amorphous InGaZnO4, O vacancy holding two H (charge +1; as two H on metals; the missing O was bonded to 1 Ga and 2 Zn; nearest metals Zn at 1.7 Å, Zn at 2.6 Å, Ga at 3.5 Å, Zn at 3.5 Å and Zn at 3.5 Å) by LAK on r²SCAN geometries (remark: not checked against measurements; a learned potential made the glass; this form is never the stable one in HSE06) → second-moment width √M2 of the full In, Ga and H ESR hyperfine envelope 15.5 mT, standard deviation of the full EPR spectrum due to In, Ga and H hyperfine splittings excluding the largest-contributing nucleus 8.7 mT, PR_spin (fraction of cell, ≈170 atoms) 0.038